| compound | space group | method | remark | alloy formation enthalpy from the P1 parent compounds CoPtSe$_4$ and NiPtSe$_4$ [meV/atom] |
|---|---|---|---|---|
| CoNi$_3$Pt$_4$Se$_{16}$ | P1 | HSE06 hybrid DFT | doubtful: it includes the strain energy of another functional's geometry | -15.69 |